First-principles data

* orthorhombic Al6Fe in Cmcm, Sn_Fe center, 16.7% Sn doping: DFT-PBEsol density of electronic states g(E) within roughly 0.4 eV on either side of the Fermi level 0.428 states/eV per atom
* hexagonal CNNbTi in P-6m2, P_C center (next to 5 Nb), 16.7% P doping: AM05 density of electronic states g(E) within roughly 0.4 eV on either side of the Fermi level 0.487 states/eV per atom